rhombohedral YAgOSe (R3m, #160) by PBEsol → cell parameter a 3.802 Å, lattice parameter c 17.36 Å, calculated density 6.687 g cm⁻³, average nearest-neighbor distance ⟨dNN⟩ 2.440 Å, minimum first-shell coordination distance d_min of Y 2.273 Å, distance from Y to its farthest first-shell neighbor 2.273 Å
GaFeO3 (R32), -2.4% biaxial strain in the (11-20) plane by PBE (remark: not the ground state) → relative change in the (11-20) interplanar spacing 2.141 %
cubic BaSnO3 (Pm-3m) by rigid-ion Morse (force field) (remark: without LO-TO splitting) → top zone-centre optical mode 666 cm-1; vs experiment: highest zone-centre phonon = 723 cm⁻¹ (cubic perovskite, single crystal, LO3 mode, flux-grown, far-IR spectroscopy)
HfNbN2 (P-6m2) by PET-MAD-S 1.6 (machine-learned potential) → C44 166.0 GPa, Poisson's ratio (Hill) 0.196, longitudinal sound velocity vl (polycrystalline) 6.531 km/s, polycrystalline shear wave velocity 4.014 km/s, Debye temperature from elastic constants 592.0 K
Sc2InC MAX phase by optB88-vdW (remark: doubtful: it includes the strain energy of another functional's geometry) → formation energy -0.65 eV per atom
Si3C2Ge (Cm), -2.4% biaxial strain in the (001) plane by r2SCAN (remark: doubtful) → DOS within ~0.4 eV of EF 0.133 states/eV per atom
tetragonal CoAl3 (P4/mmm, #123), +2.4% [100] uniaxial strain by PBE → DOS within ~0.2 eV of EF 0.492 states/eV per atom, mean Fermi velocity ⟨vF⟩ 5.426 10⁵ m/s, E(ε) − E(0) 4.473 meV per atom, uniaxial normal stress (compression negative) 3.799 GPa
rhombohedral NaLiNb2O6 (R3, #146), (11-20) biaxial strain, ε = +1.6% by PBE → average volume per atom 12.1 Å3/atom
ZrSnSSe3 (P3m1), +2.4% biaxial strain in the (0001) plane, other dimensions held by rev-vdW-DF2 → average electron effective mass 0.44 m₀
Bi2O2Se (I4/mmm), +1.6% biaxial strain in the (001) plane by MACE-MPA-0 (machine-learned potential) → E(ε) − E(0) 5.464 meV per atom, mean in-plane stress σ∥ (positive = tensile) 2.829 GPa
monoclinic Ti2HfMoC4 (C2/m, #12) by r2SCAN → DOS within ~0.2 eV of EF 0.319 states/eV per atom
trigonal Si2CGe (P3m1, #156) by SCAN → average volume per atom 15.3 Å3/atom
tetragonal K2OsF5Br (I4mm, #107) by PBE → magnetic moment per atom 0.22 μ_B/atom
Sc5GaN6 (C2/m) by PET-OMat-S (machine-learned potential) → average volume per atom 11.3 Å3/atom
orthorhombic LuVHg (Fmm2, #42), (010) biaxial strain, ε = -3% by vdW-DF-cx → largest atomic spin magnetic moment 2.636 μB
ZnTe (F-43m) by MACE-MPA-0 (machine-learned potential) → Hill-averaged shear modulus GH 20.50 GPa, isotropic Young's modulus in the Voigt–Reuss–Hill (VRH) scheme 53.57 GPa, C11 62.66 GPa, C12 37.95 GPa, C44 28.78 GPa; vs experiment: shear modulus = 23.5 GPa, Young's modulus = 61 GPa (literature aggregate value), C11 = 71.5 GPa (cubic, single crystal, 298 K), C12 = 40.9 GPa (cubic), C44 = 31.15 GPa (cubic, single crystal, 298 K, constant E)
orthorhombic La2TiO5 (Pnma, #62), (001) biaxial strain, ε = -1% by PBEsol → direction-averaged hole mass mh (harmonic mean) 2.163 m₀, E(ε) − E(0) 1.615 meV per atom, mean in-plane stress σ∥ (positive = tensile) -1.657 GPa
tetragonal MnAu2 (I4/mmm, #139), (001) plane strained biaxially by +3%, remaining dimensions unchanged by AM05 → magnetic moment per atom 1.35 μ_B/atom; vs experiment: unstrained MnAu2 (tetragonal, I4/mmm): saturation moment per atom = 1.16 μB (in a saturating field, field-induced ferromagnetic state, extrapolated to infinite field and 0 K, magnetization)
rhombohedral MgNiTi2O6 (R3, #146) by PBEsol → average volume per atom 10.0 Å3/atom
tetragonal Fe3Mn4Pt (I4/mmm, #139) by LDA → average volume per atom 10.5 Å3/atom
trigonal TaNbS3Se (P3m1, #156), (0001) biaxial strain, ε = +0.8% by revTPSS → DOS within ~0.2 eV of EF 0.829 states/eV per atom
rhombohedral Ni2H (R-3m, #166), +1% [0001] uniaxial strain by PBE → DOS within ~0.2 eV of EF 1.170 states/eV per atom, mean Fermi velocity ⟨vF⟩ 2.151 10⁵ m/s, spin polarisation of the electronic states near the Fermi level -53.88 %, largest atomic spin magnetic moment 0.218 μB, E(ε) − E(0) 0.583 meV per atom, uniaxial normal stress (compression negative) 2.341 GPa
hexagonal GaBNAs (P-6m2, #187) by r2SCAN+D3(BJ) → lowest q = 0 optical phonon frequency ν_opt (minus sign if imaginary) 32.74 cm-1
Sc2InGaO6 (R3), -0.75% biaxial strain in the (10-10) plane by PBE → average electron effective mass 0.43 m₀
W3MnCo4P4 (Pm) by MACE-MPA-0 (machine-learned potential) → bulk modulus K 213 GPa
trigonal Ag3Bi2SbS6 (P-3m1, #164), at a pressure of 6 GPa by RPBE+D3 → average volume per atom 20.4 Å3/atom
orthorhombic In6P5As (C222, #21), (001) biaxial strain, ε = +2.4% by HSE06@PBE → calculated band gap 0.76 eV
cubic Ca8Rh2Co3 (Pm-3m, #221) by PBE → largest atomic spin magnetic moment 0.000 μB
In5GaP6 (P-4m2) by PET-MAD-S 1.6+D3(BJ) (machine-learned potential) → Hill-averaged shear modulus GH 33.19 GPa, isotropic Young's modulus in the Voigt–Reuss–Hill (VRH) scheme 85.78 GPa, C11 120.4 GPa, C12 30.00 GPa, C13 54.92 GPa, C33 98.66 GPa
rhombohedral ordered GaP0.2As0.8 (R3m, #160) by LDA → average electron effective mass 0.03 m₀
monoclinic ordered Ge0.5Si0.5O2 (P2, #3) by PBE (remark: doubtful: it includes the strain energy of another functional's geometry) → formation energy -2.15 eV per atom
rhombohedral BiNiO3 (R3c, #161), without spin polarization by PBE → relative energy E_rel (FM-initialized state taken as zero) 16.85 meV per Ni atom